First-principles data

## Ba3ZrTi2O9 in P4/mmm, +4.5% shear, axes [110] and [001]
r2SCAN results
electron band mass: 0.71 m_0

## CdSnCl4 in C2/m
LDA results
electron band mass: 0.61 m_0